SnAg2SrSe4 [I222, #23] was studied in r2SCAN+rVV10, where its net spin moment equals 0.00 μB per atom.
FeTbSi [P4/nmm, #129] was studied in r2SCAN+rVV10 (remark: 4f moments left out), where its net spin moment equals 0.00 μB per atom. In experiments on it, the saturation moment per atom is 1.37 μB (PbFCl type).
Within r2SCAN, Cu4Tb3Ge4 [Immm, #71] (remark: 4f moments left out) is found to have a net spin moment of 0.00 μB per atom.
Ca2NaCl5 [Cmcm, #63] was studied in r2SCAN+rVV10, where its net spin moment equals 0.00 μB per atom.
Cd7Hg8YO16 [C2/m, #12] was studied in HSE06, where its net spin moment equals 0.00 μB per atom.
Within r2SCAN, WTe8Se7O32 [P1, #1] is found to have a net spin moment of 0.00 μB per atom.
Al2Ag4Ca [I4/mmm, #139] was studied in r2SCAN, where its net spin moment equals 0.00 μB per atom.
CdKGeAs2 [P-1, #2] was studied in r2SCAN+rVV10, where its net spin moment equals 0.00 μB per atom.
MnGe2Se4 [R-3m, #166] was studied in r2SCAN+U+rVV10, where its net spin moment equals 0.00 μB per atom.
La3MgAl2 [P4/mmm] was studied in r2SCAN, where its net spin moment equals 0.00 μB per atom.
Within r2SCAN, GaPd2Mg2 [Immm, #71] is found to have a net spin moment of 0.00 μB per atom.
Within r2SCAN0, Mg31AgO32 [P4/mmm, #123] (remark: the magnetic order is undecided) is found to have a net spin moment of 0.02 μB per atom.